Ag2LaO4 (I41/a) ((001)-plane biaxial strain: +0.75%) was studied in SG4, where its ΔE vs. the undeformed cell equals 0.636 meV atom⁻¹ and its average of the two in-plane principal stresses (tension taken as positive) equals 1.227 GPa.
FeCl2 (P21) was studied in rVV10 (remark: not the ground state; doubtful: the gap is so narrow that the bands may be crossed or inverted), where its theoretical bandgap energy equals 0.12 eV.